Computed values

1. PtPdCa4 (space group C2/c, #15): DFT (r2SCAN) reflectance at 450 nm 37 %, reflectance at 550 nm 63 %, reflectance at 633 nm 66 %, reflectance at 650 nm 66 %
2. Pd2YCaSi4 (space group Amm2, #38): DFT (r2SCAN) calculated band gap 0.0 eV